When Ta at the Nb position (Ta_Nb) (12-fold site) in niobium telluride Nb5Te4 (space group I4/m, #87) (1 in 15) is calculated with GGA-PBEsol, the mean density of states in a window of roughly ±0.4 eV centred on E_F is 0.617 states/eV per atom.
When BaFe4Sb12 (space group Im-3) is calculated with r2SCAN+rVV10, the mean density of states in a window of roughly ±0.4 eV centred on E_F is 0.433 states/eV per atom, the spin polarization around the Fermi energy is -86.84 % and the largest atomic spin magnetic moment is 0.814 μB.
When intermetallic ScRu2Ga2 (space group P4/mbm, #127) is calculated with r2SCAN+SOC, the mean density of states in a window of roughly ±0.4 eV centred on E_F is 0.377 states/eV per atom.
When the scandium zinc cadmium silicide Sc6Zn2Cd3Si (space group Amm2, #38) is calculated with LDA, the mean density of states in a window of roughly ±0.4 eV centred on E_F is 0.814 states/eV per atom.